Simulation summary

Formula, Symmetry, System, Theory, net magnetization [Bohr magnetons per atom]
rhombohedral Fe3In2, #166, "biaxial ε_∥ = +0.5%, (0001) plane", vdW-DF-C09, 1.18